Task: estimate the transition-state theory on rev-vdW-DF2//r2SCAN+rVV10 result for the reaction Al(iBu)3 → C12H26Al* + H* (by C-H scission; Al(iBu)3 = triisobutylaluminium) at a full inhibitor layer of aniline (bound by aniline → C6H6N* + ½ H2; 1.9 per nm²) on Ru (0001), bare (1.57 nm² periodic slab, gas held at 10 Pa) (remark: not checked against measurements; with estimated vibrations).
Answer: Arrhenius activation energy of the surface reaction starting from the adsorbed state at 250 °C 1.22 eV, log10 of the surface reaction rate constant relative to the adsorbed state, k in s⁻¹, T = 250 °C 1.3, decadic logarithm of the reverse reaction rate constant, k in s⁻¹, at 250 °C 4.4 and log10 of the probability of reaction per gas-surface collision at 250 °C -1.0

Task: estimate the transition-state theory on HSE06-D3(BJ)//r2SCAN+rVV10 result for the reaction [C2H3O2]* + Mo(MeCp)(CO)2(NO) → [C2H3O2]Mo(MeCp)(CO)(NO)* + CO (Mo(MeCp)(CO)2(NO) = dicarbonyl(methylcyclopentadienyl)(nitrosyl)molybdenum) at a full inhibitor layer of acetic acid (bound by AcOH + OH* → C2H3O2* + H2O; 3.4 per nm²) on OH-terminated amorphous SiO2 (4.1 OH nm⁻²) (1.45 nm² periodic slab, gas held at 10 Pa) (remark: not checked against measurements; from a constrained structure, not a true saddle; one patch of a glass that a learned potential made; the slab has a lower form; with estimated vibrations).
Answer: Arrhenius activation energy of the surface reaction starting from the adsorbed state at 250 °C 1.55 eV, log10 of the surface reaction rate constant relative to the adsorbed state, k in s⁻¹, T = 250 °C -2.1, decadic logarithm of the reverse reaction rate constant, k in s⁻¹, at 250 °C 11.2 and log10 of the probability of reaction per gas-surface collision at 250 °C -13.8

Task: estimate the transition-state theory on rev-vdW-DF2//r2SCAN+rVV10 result for the reaction Si-H* + MoO2Cl2 → Si-(MoO2Cl2·H)* on Si(100) (2×1) reconstructed surface with every dimer atom capped by one H (1.18 nm² periodic slab, gas held at 10 Pa) (remark: this method missed its lab check on sticking probabilities; a lower, reacted state exists; with estimated vibrations).
Answer: Arrhenius activation energy of the surface reaction starting from the adsorbed state at 250 °C 0.63 eV, log10 of the surface reaction rate constant relative to the adsorbed state, k in s⁻¹, T = 250 °C 6.0, decadic logarithm of the reverse reaction rate constant, k in s⁻¹, at 250 °C 5.3 and log10 of the forward rate per site in s⁻¹ at 250 °C, ignoring the reverse reaction -3.7

Task: estimate the transition-state theory on rev-vdW-DF2//r2SCAN+rVV10 result for the reaction O-H* + HfCl4 → O-HfCl3* + HCl at a full inhibitor layer of CF3C2H4SH (bound by CF3C2H4SH + OH* → C3H4SF3* + H2O; 3.3 per nm²), less one molecule per cell, on OH-terminated amorphous HfO2 (6.7 OH nm⁻²) (1.19 nm² periodic slab, gas held at 10 Pa) (remark: not checked against measurements; one patch of a glass that a learned potential made; with estimated vibrations).
Answer: Arrhenius activation energy of the surface reaction starting from the adsorbed state at 250 °C 0.79 eV, log10 of the surface reaction rate constant relative to the adsorbed state, k in s⁻¹, T = 250 °C 5.5, decadic logarithm of the reverse reaction rate constant, k in s⁻¹, at 250 °C 11.3 and log10 of the probability of reaction per gas-surface collision at 250 °C -0.1

Q: What does transition-state theory on ωB97M-V//r2SCAN+rVV10 give for the reaction Ge-H* + AsH3 → Ge-AsH2* + H2 on Ge(100) (2×1) reconstructed surface with every dimer atom capped by one H (1.28 nm² periodic slab, gas held at 10 Pa) (remark: r2SCAN+rVV10 missed its lab check on sticking probabilities; a lower path may exist)?
A: The Arrhenius activation energy of the surface reaction starting from the adsorbed state at 250 °C is 2.34 eV, the log10 of the surface reaction rate constant relative to the adsorbed state, k in s⁻¹, T = 250 °C is -10.4, the decadic logarithm of the reverse reaction rate constant, k in s⁻¹, at 250 °C is -14.0 and the log10 of the probability of reaction per gas-surface collision at 250 °C is -22.9.

Q: What does transition-state theory on r2SCAN+rVV10 give for the reaction Hf(NMe2)4 → C8H23HfN4* + H* (by C-H scission; Hf(NMe2)4 = tetrakis(dimethylamido)hafnium) at a full inhibitor layer of 1,3-diisopropylimidazol-2-ylidene (bound by IiPr → IiPr*; 1.3 per nm²) on Cu (111), bare (1.48 nm² periodic slab, gas held at 10 Pa) (remark: not checked against measurements; with estimated vibrations)?
A: The Arrhenius activation energy of the surface reaction starting from the adsorbed state at 250 °C is 1.38 eV, the log10 of the pre-exponential factor for the reaction from the adsorbed state in s⁻¹ at 250 °C is 9.9, the log10 of the surface reaction rate constant relative to the adsorbed state, k in s⁻¹, T = 250 °C is -3.4, the decadic logarithm of the reverse reaction rate constant, k in s⁻¹, at 250 °C is 9.6 and the log10 of the probability of reaction per gas-surface collision at 250 °C is -14.8.

Q: What does transition-state theory on optB88-vdW//r2SCAN+rVV10 give for the reaction RuEt(CO)2* + H2 → RuH(CO)2* + C2H6 on TiN(111), with a full layer of O in the places of the next N, and H on one O in three, carrying the product of O-H* + RuCpEt(CO)2 → O-RuEt(CO)2* + CpH (0.93 nm² periodic slab, gas held at 10 Pa) (remark: not checked against measurements; a higher saddle may lie on the way; the precursor's own reaction is doubtful)?
A: The Arrhenius activation energy of the surface reaction starting from the adsorbed state at 250 °C is 1.35 eV, the log10 of the surface reaction rate constant relative to the adsorbed state, k in s⁻¹, T = 250 °C is -2.2, the decadic logarithm of the reverse reaction rate constant, k in s⁻¹, at 250 °C is 10.2 and the log10 of the probability of reaction per gas-surface collision at 250 °C is -14.8.

Task: estimate the transition-state theory on optB88-vdW//r2SCAN+rVV10 result for the reaction WOCl4 → WOCl3* + Cl* at a full inhibitor layer of aniline (bound by aniline → C6H6N* + ½ H2; 2.7 per nm²) on W (110), bare (1.48 nm² periodic slab, gas held at 10 Pa) (remark: not checked against measurements; each molecule is taken to wait as the bound ion; from a constrained structure, not a true saddle; the adsorbed precursor is ionized, so this holds only at about one per cell; with estimated vibrations).
Answer: Arrhenius activation energy of the surface reaction starting from the adsorbed state at 400 °C 0.55 eV, log10 of the surface reaction rate constant relative to the adsorbed state, k in s⁻¹, T = 400 °C 8.1 and log10 of the forward rate per site in s⁻¹ at 400 °C, ignoring the reverse reaction 4.0

Q: What does transition-state theory on r2SCAN+rVV10 give for the reaction HfCl4 → HfCl3* + Cl* at a full inhibitor layer of butanethiol (bound by BuSH → C4H9S* + ½ H2; 6.5 per nm²), less one molecule per cell, on clean NiAl (110) facet (0.92 nm² periodic slab, gas held at 10 Pa) (remark: not checked against measurements; the reference layer relaxed to a lower form; with estimated vibrations)?
A: The Arrhenius activation energy of the surface reaction starting from the adsorbed state at 250 °C is 1.38 eV, the log10 of the pre-exponential factor for the reaction from the adsorbed state in s⁻¹ at 250 °C is 12.5, the log10 of the surface reaction rate constant relative to the adsorbed state, k in s⁻¹, T = 250 °C is -0.8, the decadic logarithm of the reverse reaction rate constant, k in s⁻¹, at 250 °C is -0.5 and the log10 of the forward rate per site in s⁻¹ at 250 °C, ignoring the reverse reaction is -10.6.

Task: estimate the transition-state theory on ωB97M-V//r2SCAN+rVV10 result for the reaction O-H* + MoO2(acac)2 → O-MoO2(acac)* + Hacac (MoO2(acac)2 = bis(acetylacetonato)dioxomolybdenum) at a full inhibitor layer of (dimethylamino)trimethylsilane (bound by SiMe3(NMe2) + H* → SiC3H9* + C2H7N; 2.7 per nm²), less one molecule per cell, on OH-terminated amorphous Al2O3 (7.2 OH nm⁻²) (1.11 nm² periodic slab, gas held at 10 Pa) (remark: not checked against measurements; crowded by its periodic images; one patch of a glass that a learned potential made; the slab has a lower form; with estimated vibrations).
Answer: Arrhenius activation energy of the surface reaction starting from the adsorbed state at 250 °C 1.01 eV and log10 of the surface reaction rate constant relative to the adsorbed state, k in s⁻¹, T = 250 °C 3.4

Task: estimate the transition-state theory on r2SCAN+rVV10 result for the reaction MoO2(acac)* + H2 → MoHO2* + Hacac on a-TiO2 at 4.1 OH nm⁻² with surface-bound O-MoO2(acac)* from the MoO2(acac)2 + O-H* ligand-exchange step with Hacac elimination (1.46 nm² periodic slab, gas held at 10 Pa) (remark: not checked against measurements; a higher saddle may lie on the way; one patch of a glass that a learned potential made; the precursor's own reaction is doubtful).
Answer: Arrhenius activation energy of the surface reaction starting from the adsorbed state at 250 °C 1.60 eV, log10 of the pre-exponential factor for the reaction from the adsorbed state in s⁻¹ at 250 °C 11.8, log10 of the surface reaction rate constant relative to the adsorbed state, k in s⁻¹, T = 250 °C -3.7, decadic logarithm of the reverse reaction rate constant, k in s⁻¹, at 250 °C 7.1 and log10 of the probability of reaction per gas-surface collision at 250 °C -17.7

Task: estimate the transition-state theory on HSE06-D3(BJ)//r2SCAN+rVV10 result for the reaction Ru(EtCp)2 → C14H17Ru* + H* (by C-H scission, and then H2O leaves to the gas; Ru(EtCp)2 = bis(ethylcyclopentadienyl)ruthenium) at a full inhibitor layer of (dimethylamino)trimethylsilane (bound by SiMe3(NMe2) + H* → SiC3H9* + C2H7N; 2.8 per nm²), less one molecule per cell, on model of the native oxide film on cobalt, wurtzite CoO(0001) with bridging OH at a surface density of 5.7 nm⁻² (1.40 nm² periodic slab, gas held at 10 Pa) (remark: not checked against measurements; with estimated vibrations).
Answer: Arrhenius activation energy of the surface reaction starting from the adsorbed state at 250 °C 0.79 eV, log10 of the surface reaction rate constant relative to the adsorbed state, k in s⁻¹, T = 250 °C 4.9, decadic logarithm of the reverse reaction rate constant, k in s⁻¹, at 250 °C 11.7, Arrhenius activation energy for desorption of the gaseous product at 250 °C 0.56 eV, log10 of the first-order rate constant for desorption of the gaseous product in s⁻¹ at 250 °C 11.7 and log10 of the probability of reaction per gas-surface collision at 250 °C -4.5

Q: What does transition-state theory on optB88-vdW//r2SCAN+rVV10 give for the reaction [C4H11O3Si]H* + MoO2Cl2 → [C4H11O3Si]MoO2Cl* + HCl at a full inhibitor layer of butyltrihydroxysilane (bound by Si(nBu)(OH)3 → SiC4H11O3* + ½ H2; 5.2 per nm²) on Mo (110), bare (1.54 nm² periodic slab, gas held at 10 Pa) (remark: not checked against measurements; from a constrained structure, not a true saddle; the adsorbed precursor is ionized, so this holds only at about one per cell; the reference layer relaxed to a lower form; the top may be a constrained point on the way into the layer; with estimated vibrations)?
A: The Arrhenius activation energy of the surface reaction starting from the adsorbed state at 400 °C is 1.51 eV and the log10 of the surface reaction rate constant relative to the adsorbed state, k in s⁻¹, T = 400 °C is 0.5.